Formula & Symmetry & Case & Functional & Result \\
\hline
Ba2OFAt & C2/m & neutral vacant fluorine site, simulation box of 30 atoms & HSE06 & calculated widest gap near the Fermi level 2.931 eV; calculated gap between filled and empty levels 0.722 eV; net spin moment of the cell 1 μB; largest spin moment on one atom 0.036 μB \\
Cd2SnSiAs4 & I-4 & - & r²SCAN & lattice constant a 6.032 Å; lattice constant c 11.48 Å \\